We ran PBE0-D3(BJ) on gaseous MoMe5 and found that its minimum Mo-C distance from the central atom to a ligand is 2.076 Å, its r_max(Mo–C), central atom to ligand is 2.116 Å, its IAO charge on the central Mo is 1.22 e and its q_Bader(Mo), central atom is 1.70 e.

We ran ωB97X-D3(BJ) on gaseous Mo(MeCp)(CO)2(NO)⁻ (doublet, anion of: dicarbonyl(methylcyclopentadienyl)(nitrosyl)molybdenum) and found that its shortest distance from the central molybdenum atom to a ligand carbon atom is 1.932 Å, its maximum Mo–C distance (central atom to ligand) is 2.417 Å, its Mo–N distance is 1.893 Å, its ∠C–Mo–C is 80 degrees, its smallest C-Mo-MeCp angle is 125 degrees and its largest C-Mo-MeCp angle is 127 degrees.